Computed values

Compound; Space group; Method; Absorption cross section per unit volume of a small sphere in water from 400 to 700 nm [μm²/μm³]; Absorption cross section per unit volume of a small sphere in water from 700 to 1350 nm [μm²/μm³]
tetragonal Pd2Pt3Ag; P4/mmm; DFT-r2SCAN; 14; 2.7
tetragonal Zr2TiGa; P4/mmm; DFT-r2SCAN; 13; 4.4
hexagonal Zr4C3Sb; P63/mmc; DFT-r2SCAN; 18; 6.0
Pd15Bi4Sb; P4/mmm; DFT-r2SCAN; 13; 4.1
cubic RuIrCuSi; F-43m; DFT-r2SCAN; 17; 6.2
monoclinic Sr2AuIn2; C2/m; DFT-r2SCAN; 24; 7.6
orthorhombic Ca5Rh2Ag2; Cmce; DFT-r2SCAN; 24; 7.3
orthorhombic SbSe; Imm2; r2SCAN+rVV10; 7.6; 3.7